First-principles data

| Compound | Functional | Remark | Result |
|---|---|---|---|
| single W adatom on Ta(110) with Ag in a quarter of its top layer | transition-state theory on PBEsol with r2SCAN+rVV10's prefactor | not checked against measurements; the added element's arrangement is assumed; the prefactor is assumed, and may be tenfold off | rate constant kex(25 °C) per path for exchange with a surface atom 1.3 s⁻¹; rate constant kex(100 °C) per path for exchange with a surface atom 390 s⁻¹; rate constant kex(250 °C) per path for exchange with a surface atom 270000 s⁻¹; rate constant kex(400 °C) per path for exchange with a surface atom 1e+07 s⁻¹ |
| a single Ge adatom on Cu(100) | transition-state theory on RPBE with r2SCAN+rVV10's prefactor | the same calculation in r2SCAN+rVV10 missed its lab check on barriers; the prefactor is assumed, and may be tenfold off | rate constant kex(25 °C) per path for exchange with a surface atom 58 s⁻¹; rate constant kex(100 °C) per path for exchange with a surface atom 8700 s⁻¹; rate constant kex(250 °C) per path for exchange with a surface atom 2.6e+06 s⁻¹; rate constant kex(400 °C) per path for exchange with a surface atom 6.2e+07 s⁻¹ |
| a single V adatom on Au(111) | transition-state theory on PBEsol with r2SCAN+rVV10's prefactor | the same calculation in r2SCAN+rVV10 missed its lab check on barriers; the prefactor is assumed, and may be tenfold off | rate constant kex(25 °C) per path for exchange with a surface atom 190 s⁻¹; rate constant kex(100 °C) per path for exchange with a surface atom 20000 s⁻¹; rate constant kex(250 °C) per path for exchange with a surface atom 4.3e+06 s⁻¹; rate constant kex(400 °C) per path for exchange with a surface atom 8.4e+07 s⁻¹ |
| single adsorbed tantalum atom on (111)-oriented aluminum strained 3% in biaxial tension | transition-state theory on RPBE | not checked against measurements; the prefactor is assumed, and may be tenfold off | rate constant kex(25 °C) per path for exchange with a surface atom 1.3e+11 s⁻¹; rate constant kex(100 °C) per path for exchange with a surface atom 3.6e+11 s⁻¹ |